Computed values

r2SCAN+rVV10 run on monoclinic Na3CeCl7 (space group Cm) finished: energy above hull = 40 meV/atom, cohesive energy = 3.71 eV/atom, density = 2.71 g/cm³
r²SCAN run on Ra2CmRuO6 (space group Fm-3m) finished: volume = 15.5 Å³/atom